Simulation summary

1. TeAsCl [P63mc], +2.4% uniaxial strain along [1-100]: DD-RSH-CAM computed energy gap 1.64 eV